When TiMo₅Ir₂ (space group P4̄m2) (+3% uniaxial strain along [100]) is calculated with r²SCAN, the DOS near E_F (about ±0.2 eV) is 0.959 states/eV per atom, the E(ε) − E(0) is 17.41 meV/atom and the uniaxial tensile stress (negative in compression) is 12.03 GPa.